First-principles data

Calculations on an O atom (neighbours Zn at 1.90 Å (which has 4 O), Zn at 1.97 Å (5 O), In at 2.11 Å (6 O), Zn at 2.26 Å (5 O)) in am-InGaZnO4 (non-defective cell, melt-quench realization 3) with LAK ΔSCF on r²SCAN geometries (remark: not checked against measurements; a learned potential made the glass) yield a core-level O 1s binding-energy shift (relative to its element's mean in the defect-free film) of -0.78 eV.

Calculations on the etch step (*Si)3SiH + H2O(g) + NH3(g) → (*Si)3Si(OH) + H2(g) + NH3(g) (H2O replacing H, with NH3 as the proton's relay) on Si(111):H with one H per top Si (1.15 nm² surface cell) with HSE06-D3(BJ)//r²SCAN+rVV10 (remark: not checked against measurements) yield a co-adsorption energy of both molecules before reaction (negative if bound) of -0.53 eV, a reaction energy (from the separated reactants to the separated products) of -0.47 eV, a reaction energy (from the separated reactants to the adsorbed products, before desorption) of -0.74 eV and a desorption energy of both gaseous products of 0.27 eV.

With transition-state theory on optB88-vdW//r²SCAN+rVV10, we obtain for (1,3-cyclohexadiene)(p-cymene)ruthenium adsorbed on amorphous SiO2 with 4.1 OH per nm² (1.45 nm² cell, gas at 10 Pa) (remark: not checked against measurements; one patch of a glass that a learned potential made; the slab has a lower form) a log10 of the equilibrium fractional coverage by the intact molecule, ignoring reactions (250 °C) of -1.2.

With harmonic transition-state theory on optB88-vdW//rev-vdW-DF2, we obtain for CH3C(O)2CHC(CH3)O* → CH3C(CH)O* + CH3C(O)O* on Ru(0001) (remark: the same calculation in rev-vdW-DF2 missed its lab check on barriers) a log10 of the forward rate constant in s⁻¹ (200 °C) of 10.6, a log10 of the forward rate constant in s⁻¹ (300 °C) of 11.2, a log10 of the forward rate constant in s⁻¹ (400 °C) of 11.6 and a log10 of the backward rate constant in s⁻¹ (300 °C, per site at unit coverages) of -1.7.

With hybrid DFT (HSE06), we obtain for Ge on Si's site next to a vacancy of N in β-Si3N4 [P63/m] (charge 0, spin 1/2, on the N site with 3 Si at a mean 1.73 Å, about Cs symmetry, nucleus: N with 3 Si at 1.74 to 1.75 Å, 1.74 Å from the atom with the most spin) a principal ¹⁴N hyperfine value (smallest in size) of 11.7 MHz, a principal ¹⁴N hyperfine value (middle in size) of 11.9 MHz, a principal ¹⁴N hyperfine value (largest in size) of 15.4 MHz and a core-polarization part of the isotropic ¹⁴N hyperfine coupling of -0.82 MHz.

With DD-r²SCAN, we obtain for Te_{O} in m-hafnium oxide (O site surrounded by 3 Hf atoms averaging 2.08 Å away, m_tot(q = +3) = 1 μB, m_tot(q = +2) = 0 μB, q = +3 not in its ground-state configuration) (remark: it has rearranged away from the named sites; one charge is never the lowest (negative U); such values missed their lab check) a vertical emission energy if radiative (electron capture at charge +3) of 3.24 eV and a vertical photoionization energy (electron release from charge +2) of 5.27 eV.

Calculations on adsorbed Br2 on clean CoSi2(111) with a Si–Co–Si triple layer as the outermost layer (coverage 0.91 per nm², reacted: split into 2 × Br (on Co and Si), 1 Br-Br bond opened) with rev-vdW-DF2 yield a shortest bond from adsorbate Br to surface Co of 2.54 Å.

With DFT-PBEsol, we obtain for the band of the O-H stretch of weakly hydrogen-bonded OH bonded to two Al (one mode per cell) at the reacting site after the step O-H* + O-HfCl3* → (O)2HfCl2* + HCl (earlier: HfCl4 binds at O-H and loses Cl as HCl) on hydroxylated α-Al2O3(0001), with 15.3 bridging OH per nm² (1.4 nm² cell) (remark: not checked against measurements; the product may have lower forms) an infrared intensity (per cell, field normal to the surface) of 130 km/mol.